Simulation summary

With r2SCAN+rVV10 with HSE06 band edges, we obtain for Pm-3m KMgH3(110) on Pnma LaCrO3(100) a barrier height for holes going from KMgH₃ to LaCrO₃ of 0.117 eV and a barrier height for electrons going from LaCrO₃ to KMgH₃ of -0.674 eV. Calculations on LaInO₃ (100) on Pb₂O₃ (101̄) with r2SCAN+rVV10 with HSE06 band edges yield a barrier height for holes going from LaInO₃ to Pb₂O₃ of -0.448 eV and a barrier height for electrons going from Pb₂O₃ to LaInO₃ of 1.91 eV. Calculations on GaP (110) on RbHoO₂ (101̄4) with r2SCAN+rVV10 with HSE06 band edges (remark: 4f levels left out) yield a barrier height for holes going from GaP to RbHoO₂ of 2.23 eV and a barrier height for electrons going from RbHoO₂ to GaP of -0.622 eV. Calculations on Sr₂NI (101̄4) on ZnTe (110) with r2SCAN+rVV10 with HSE06 band edges yield a barrier height for holes going from Sr₂NI to ZnTe of -0.136 eV and a barrier height for electrons going from ZnTe to Sr₂NI of 0.630 eV. Calculations on R-3m Sb2Te3(0001) on F-43m GaP(111)B, fit 2 with r2SCAN+rVV10 with HSE06 band edges yield a barrier height for holes going from Sb₂Te₃ to GaP of 0.883 eV and a barrier height for electrons going from GaP to Sb₂Te₃ of -1.12 eV. With r2SCAN+rVV10 with HSE06 band edges, we obtain for Cu₂CdSnS₄ (001) on LiBr (100) a barrier height for holes going from Cu₂CdSnS₄ to LiBr of 1.85 eV and a barrier height for electrons going from LiBr to Cu₂CdSnS₄ of -3.21 eV. With r2SCAN+rVV10 with HSE06 band edges, we obtain for MgF₂ (100) on BaHfN₂ (001) a barrier height for holes going from MgF₂ to BaHfN₂ of -8.66 eV and a barrier height for electrons going from BaHfN₂ to MgF₂ of -1.17 eV. Calculations on Pnma GeS(100) on R-3m RbHoO2(0001) with r2SCAN+rVV10 with HSE06 band edges (remark: 4f levels left out) yield a barrier height for holes going from GeS to RbHoO₂ of -0.589 eV and a barrier height for electrons going from RbHoO₂ to GeS of -3.96 eV. Calculations on P4/nmm BiOBr(001) on P42/mnm SnO2(100) with r2SCAN+rVV10 with HSE06 band edges yield a barrier height for holes going from BiOBr to SnO₂ of 1.38 eV and a barrier height for electrons going from SnO₂ to BiOBr of 1.32 eV. With r2SCAN+rVV10 with HSE06 band edges, we obtain for P41212 SiO2(100) on Fm-3m HfO2(110) a barrier height for holes going from SiO₂ to HfO₂ of -0.518 eV and a barrier height for electrons going from HfO₂ to SiO₂ of 1.61 eV. With r2SCAN+rVV10 with HSE06 band edges, we obtain for Bi₂OS₂ (001) on GaP (100) a barrier height for holes going from Bi₂OS₂ to GaP of -0.662 eV and a barrier height for electrons going from GaP to Bi₂OS₂ of -1.93 eV. Calculations on ZnTe (110) on LaInO₃ (001) with r2SCAN+rVV10 with HSE06 band edges yield a barrier height for holes going from ZnTe to LaInO₃ of 2.33 eV and a barrier height for electrons going from LaInO₃ to ZnTe of 0.0126 eV. With r2SCAN+rVV10 with HSE06 band edges, we obtain for P42/mmc PtS(101) on Fm-3m Cs2TeBr6(100) a barrier height for holes going from PtS to Cs₂TeBr₆ of 1.39 eV and a barrier height for electrons going from Cs₂TeBr₆ to PtS of 0.516 eV. With r2SCAN+rVV10 with HSE06 band edges, we obtain for LaCuOSe (101) on rhombohedral Al₂O₃ (0001) a barrier height for holes going from LaCuOSe to Al₂O₃ of 3.80 eV and a barrier height for electrons going from Al₂O₃ to LaCuOSe of -1.77 eV. Calculations on YF₃ (010) on GaSb (110) with r2SCAN+rVV10 with HSE06 band edges yield a barrier height for holes going from YF₃ to GaSb of -6.25 eV and a barrier height for electrons going from GaSb to YF₃ of 3.45 eV. Calculations on Ca₄P₂O (001) on Si (111) with r2SCAN+rVV10 with HSE06 band edges yield a barrier height for holes going from Ca₄P₂O to Si of -1.29 eV and a barrier height for electrons going from Si to Ca₄P₂O of -0.373 eV.